1. WTeS/platinum diselenide van der Waals heterostructure: r2SCAN+rVV10 with HSE06 band edges conduction band offset ΔE_c (positive if lower in PtSe₂) -0.261 eV
2. P21/m ZrS3(001) on R-3m Bi2Se3(0001): r2SCAN+rVV10 ideal work of separation (W_sep) 0.288 J m-2, minimum atom–atom distance between film and substrate 3.59 Å, interface dipole -0.0768 eV
3. Pd1 Ta1 in P4/nmm: DFT-r2SCAN ρ_calc 14.56 g/cm3, signed distance to the hull of all other phases (positive above) -10 meV per atom, cohesive energy E_c 6.40 eV per atom, electronic density of states at the Fermi level N(E_F) 0.48 per eV per atom
4. Lu1 Ni1 Sn1 in Pnma: DFT-r2SCAN mean atomic volume 19 A^3/atom